First-principles data

According to RPBE, neutral interstitial Ti (Ti_i) in CoGe2Si2Ti in No. 160 (24-site supercell, all Δμ = 0 relative to the elemental phases) (remark: doubtful: it includes the strain energy of another functional's geometry) has a ΔEf of 0.6 eV. According to LDA, a 2D sheet of BiSbTe3 in No. 160 (1L) has a calculated min. direct gap of 0.988 eV. According to PBE+D3(BJ), S6Sn2V in No. 12 has a unit-cell parameter a of 12.79 Å, a unit-cell edge length b of 3.531 Å, a lattice parameter c of 8.349 Å, a ρ of 4.323 g cm⁻³, an average nearest-neighbor distance of 2.467 Å and a β (conventional cell) of 101.7 degrees. According to PBE, the (110) face of face-centered cubic Co (8.7-Å-thick slab) has a magnetic moment of 1.7 μ_B/atom. At the PBE+D4 level, the (11-20) face of BrCa2N in No. 166 (7.3-Å-thick slab) shows an E_vac − E_VBM of 3.1 eV. At the PBEsol level, a neutral Sn vacancy in Cu3Sn in P63/mmc (24-atom cell, Cu-rich) shows a ΔEf of 1.8 eV. According to LDA, the (110) surface of ZrGeTe4 in Cmc21 (7.7 Å film) has an E_vac − E_CBM of 4.4 eV. At the PBEsol level, O2Si in No. 4 shows a unit-cell parameter a of 5.007 Å, a unit-cell edge length b of 8.337 Å and a lattice parameter c of 5.087 Å. According to PBEsol, O substituting for N (site 8 of 8) in TaWTi2N4 in P3m1 (12.5% O) has a unit-cell parameter a of 2.863 Å, a lattice parameter c of 22.36 Å, a ⟨dNN⟩ (dopant site, 6-fold coordination) of 2.234 Å and a volumetric strain based on volume per atom of -0.039 %. According to PET-MAD-S 1.6 (machine-learned potential), In2PSb in P-4m2 has an incompressibility of 52 GPa. At the LDA level, a neutral Be vacancy defect (Vac_Be) (site 1 of 3) in Be3Cu in No. 12 (simulation box of 24 atoms) shows a density of states within about 0.4 eV of the Fermi energy of 0.180 states/eV per atom. At the PET-MAD-S 1.6 (machine-learned potential) level, CdHgTe2 in P-4m2 shows a volume per atom of 35 A^3/atom. At the r2SCAN+D3(BJ)-ATM level, the (11-20) face of ordered Cd0.5Zn0.5Se in No. 156 (12.4-Å-thick slab) shows an E_vac − E_VBM of 6.0 eV. According to PBEsol+D3, a 2D sheet of BiSbSe2Te in No. 166 (2-layer slab) has an E_vac − E_VBM of 5.5 eV. According to PBEsol, a 2D sheet of CrMn2O6 has a calculated maximum gap around the Fermi energy of 0.503 eV and a calculated energy separation between the highest filled and lowest empty states of 0.000 eV. According to RPBE+D3, Ca2NH in P-3m1 has a calculated maximum gap around the Fermi energy of 1.807 eV and a calculated energy separation between the highest filled and lowest empty states of 1.807 eV.